First-principles data

When ScCuOS [R-3m] is calculated with DFT-PBEsol, the frequency of the lowest Γ-point optical mode (negative values denote imaginary frequencies) is 105.2 cm⁻¹.
When CaGa₂S₂Se₂ [Cccm] is calculated with optB88-vdW, the formation energy from the elements is -1.16 eV atom⁻¹.